DFT results

Calculations on PtPdNb14 in No. 65 with r2SCAN yield a states at the Fermi level per eV per atom of its element (Nb 4d) of 0.84, a states at the Fermi level per eV per atom of its element (Pd 4d) of 0.45 and a states at the Fermi level per eV per atom of its element (Pt 5d) of 0.27. Calculations on Ta3MnCa3N8 in No. 166 with r2SCAN yield a volume of 12.3 Å³/atom.